Computed values

At the DFT-PBEsol level, a calcium atom occupying a molybdenum lattice site (Ca_{Mo}) in wolframite-type MoNiO4 (25% Ca) (remark: not the ground state) shows a net magnetic moment of the simulation cell (spin only) of 4.002 Bohr magnetons and a maximum local spin moment of 0.794 Bohr magnetons. According to DFT-PBEsol, a neutral gallium vacancy (V_{Ga}) in GaRuU in P31m, No. 157 (27-atom cell) (remark: doubtful) has a net magnetic moment of the simulation cell (spin only) of 7.192 Bohr magnetons. According to DFT (r2SCAN), an iron atom occupying a platinum lattice site (Fe_{Pt}) in InCuAuPt in I-4m2, No. 119 (1 in 8) (remark: doubtful) has a net magnetic moment of the simulation cell (spin only) of 2.775 Bohr magnetons. At the DFT (r2SCAN) level, a neutral magnesium vacancy (V_{Mg}) in Mg6SiO8 in Fm-3m, No. 225 (60-atom cell) shows a net magnetic moment of the simulation cell (spin only) of 2 Bohr magnetons and a maximum local spin moment of 0.242 Bohr magnetons. At the DFT (r2SCAN) level, a neutral iodine vacancy (V_{I}) in Li3ClI2 in Imm2, No. 44 (30-atom cell) shows a net magnetic moment of the simulation cell (spin only) of 1 Bohr magnetons and a maximum local spin moment of 0.038 Bohr magnetons. According to r2SCAN+D3(BJ)-ATM, a vanadium atom occupying a titanium lattice site (site 1 of 2) in Ti3Ba4O10 in Fmm2, No. 42 (1 in 6) has a net magnetic moment of the simulation cell (spin only) of 1 Bohr magnetons and a maximum local spin moment of 0.822 Bohr magnetons. At the DFT-PBEsol level, a tungsten atom occupying a silver lattice site (W_{Ag}) in orthorhombic AgCNS (12.5% W) (remark: doubtful) shows a net magnetic moment of the simulation cell (spin only) of 1 Bohr magnetons and a maximum local spin moment of 0.251 Bohr magnetons. At the MGGAC level, a copper atom occupying a manganese lattice site (Cu_{Mn}) in MnFrF3 in Pm-3m, No. 221 (1 in 6) shows a net magnetic moment of the simulation cell (spin only) of 3.97 Bohr magnetons and a maximum local spin moment of 4.648 Bohr magnetons. According to DFT (r2SCAN), a platinum atom occupying a lithium lattice site (Pt_{Li}) (site 3 of 3) in β-TaLi3O4 (1 in 12) has a net magnetic moment of the simulation cell (spin only) of 1 Bohr magnetons and a maximum local spin moment of 0.631 Bohr magnetons. At the LDA+U level, a phosphorus atom occupying an oxygen lattice site (P_{O}) (site 3 of 6) in VO3 in C2/m, No. 12 (8.33% P) shows a net magnetic moment of the simulation cell (spin only) of 3 Bohr magnetons and a maximum local spin moment of 1.258 Bohr magnetons. At the r2SCAN+rVV10 level, Cd substituting for In in ZrAuIn in F-43m (1 in 8) (remark: doubtful: the moment doesn't fit the electron count, so bands are partly filled on this k-mesh) shows a net magnetic moment of the simulation cell (spin only) of 0.631 Bohr magnetons and a maximum local spin moment of 0.082 Bohr magnetons. According to r2SCAN+D4, a phosphorus atom occupying a tellurium lattice site (P_{Te}) in BiKSTe in R3m, No. 160 (1 in 7) (remark: doubtful: the moment doesn't fit the electron count, so bands are partly filled on this k-mesh) has a net magnetic moment of the simulation cell (spin only) of 0.803 Bohr magnetons and a maximum local spin moment of 0.079 Bohr magnetons. At the r2SCAN+D3(BJ)-ATM level, an iridium atom occupying a tantalum lattice site (Ir_{Ta}) in TaLaO4 in Cmc21, No. 36 (1 in 4) shows a net magnetic moment of the simulation cell (spin only) of 2 Bohr magnetons and a maximum local spin moment of 0.905 Bohr magnetons. According to vdW-DF, a cobalt atom occupying a copper lattice site (Co_{Cu}) in Cu2BaO2 in I41/amd, No. 141 (1 in 12) has a net magnetic moment of the simulation cell (spin only) of 2 Bohr magnetons and a maximum local spin moment of 1.814 Bohr magnetons. At the r2SCAN+rVV10 level, boron substituting for copper in chalcopyrite copper aluminium diselenide in I-42d, tetragonal (1/8 substitution) (remark: doubtful: the moment doesn't fit the electron count, so bands are partly filled on this k-mesh) shows a net magnetic moment of the simulation cell (spin only) of 0.667 Bohr magnetons and a maximum local spin moment of 0.182 Bohr magnetons. According to r2SCAN-L, Pt substituting for Be in orthorhombic BeSiN2 in Pna21 (1 in 8) has a net magnetic moment of the simulation cell (spin only) of 2 Bohr magnetons and a maximum local spin moment of 1.055 Bohr magnetons. According to DFT-PBEsol, a magnesium atom occupying a molybdenum lattice site (Mg_{Mo}) in scheelite-type MoSrO4 (1 in 4) (remark: doubtful: it relaxed to a cell whose proportions differ from the given one's by over 8%) has a net magnetic moment of the simulation cell (spin only) of 4 Bohr magnetons and a maximum local spin moment of 0.717 Bohr magnetons. At the DFT (r2SCAN) level, a neutral palladium vacancy (V_{Pd}) (next to 12 Pd) in Pd7Mn in Fm-3m, No. 225 (32-atom cell) (remark: not the ground state; doubtful) shows a net magnetic moment of the simulation cell (spin only) of 26.83 Bohr magnetons. At the DFT (LDA) level, a zinc atom occupying a lead lattice site (Zn_{Pb}) in pyrite-type PbO2 (12.5% Zn) shows a net magnetic moment of the simulation cell (spin only) of 2.074 Bohr magnetons and a maximum local spin moment of 0.253 Bohr magnetons. At the r2SCAN+rVV10 level, an oxygen atom occupying a fluorine lattice site (O_{F}) in K3H2F in Immm, No. 71 (1 in 5) shows a net magnetic moment of the simulation cell (spin only) of 1 Bohr magnetons and a maximum local spin moment of 0.925 Bohr magnetons. At the EV93 level, a nitrogen atom occupying an oxygen lattice site (N_{O}) in BaH4O2Br2 in C2/c, No. 15 (1 in 16) shows a net magnetic moment of the simulation cell (spin only) of 1.005 Bohr magnetons. According to DFT (r2SCAN), a titanium atom occupying a bismuth lattice site (Ti_{Bi}) in BiInK2Br6 in R3, No. 146 (1 in 4) has a net magnetic moment of the simulation cell (spin only) of 1 Bohr magnetons and a maximum local spin moment of 0.935 Bohr magnetons. At the DFT (r2SCAN) level, a tantalum atom occupying a zirconium lattice site (Ta_{Zr}) in PbZr2Ba3O9 in P-3m1, No. 164 (1 in 6) (remark: doubtful: the moment doesn't fit the electron count, so bands are partly filled on this k-mesh) shows a net magnetic moment of the simulation cell (spin only) of 0.852 Bohr magnetons and a maximum local spin moment of 0.063 Bohr magnetons. According to DFT-PBEsol, an arsenic atom occupying an oxygen lattice site (As_{O}) (site 5 of 6) in TiHf3Sr4O12 in P-1, No. 2 (1 in 24) has a net magnetic moment of the simulation cell (spin only) of 1 Bohr magnetons and a maximum local spin moment of 0.403 Bohr magnetons. At the BLYP level, a zinc atom occupying a molybdenum lattice site (Zn_{Mo}) (site 2 of 2) in β-MoMgO4 (1 in 4) shows a net magnetic moment of the simulation cell (spin only) of 4 Bohr magnetons and a maximum local spin moment of 1.361 Bohr magnetons. According to PBEsol+SOC, a phosphorus atom occupying an oxygen lattice site (P_{O}) (site 3 of 4) in hexagonal GaYO3 in P63cm, No. 185 (1 in 18) has a net magnetic moment of the simulation cell (spin only) of 1.003 Bohr magnetons, a maximum local spin moment of 0.241 Bohr magnetons and a maximum absolute local orbital moment of 0.001 Bohr magnetons. According to r2SCAN+D4, Si substituting for As (site 2 of 3) in Al4PAs3 in P3m1 (1 in 12) (remark: doubtful: the moment doesn't fit the electron count, so bands are partly filled on this k-mesh) has a net magnetic moment of the simulation cell (spin only) of 0.555 Bohr magnetons and a maximum local spin moment of 0.130 Bohr magnetons. According to optPBE-vdW, a neutral Cd vacancy in CuCdAlS3 in Cm (36-atom cell) (remark: doubtful: the moment doesn't fit the electron count, so bands are partly filled on this k-mesh) has a net magnetic moment of the simulation cell (spin only) of 0.809 Bohr magnetons and a maximum local spin moment of 0.075 Bohr magnetons. According to DFT (LDA), a neutral aluminum antisite on the phosphorus site (Al_{P}) (site 5 of 6) in AlIn6P6Sb in R3m, No. 160 (42-atom cell) (remark: doubtful: the moment doesn't fit the electron count, so bands are partly filled on this k-mesh) has a net magnetic moment of the simulation cell (spin only) of 1.111 Bohr magnetons and a maximum local spin moment of 0.298 Bohr magnetons. According to DFT (r2SCAN), a neutral zinc antisite on the manganese site (Zn_{Mn}) in ZnMnF4 in Pnc2, No. 30 (24-atom cell) (remark: not the ground state) has a net magnetic moment of the simulation cell (spin only) of 15 Bohr magnetons and a maximum local spin moment of 4.404 Bohr magnetons. At the BLYP level, a lithium atom occupying a nickel lattice site (Li_{Ni}) in Ni3Cs2S4 in P63/mmc, No. 194 (1 in 12) (remark: doubtful: the moment doesn't fit the electron count, so bands are partly filled on this k-mesh) shows a net magnetic moment of the simulation cell (spin only) of 0.838 Bohr magnetons and a maximum local spin moment of 0.236 Bohr magnetons. At the r2SCAN+D3(BJ) level, Mg substituting for Ga in InGa2As2Sb in I-4m2 (1 in 10) (remark: doubtful) shows a net magnetic moment of the simulation cell (spin only) of 0.250 Bohr magnetons and a maximum local spin moment of 0.032 Bohr magnetons.